At the HSE level, Nb at the Zr position in monoclinic zirconia (No. 14) (charge -1, spin 1, about C1 symmetry, nucleus: O with 3 Zr at 2.13 to 2.24 Å and 1 Nb at 2.21 Å, 2.21 Å from the atom with the most spin) shows an isotropic part of the ¹⁷O hyperfine tensor of 0.65 MHz, an anisotropic ¹⁷O hyperfine coupling constant b (A∥ = a + 2b) of -2.24 MHz, a ¹⁷O CQ of -0.88 MHz, an EFG asymmetry parameter η of 0.49, a N↑ − N↓ in the atom's Voronoi cell of 0.058 electrons and a spin-up minus spin-down p occupation in the atom's PAW sphere of 0.010 electrons.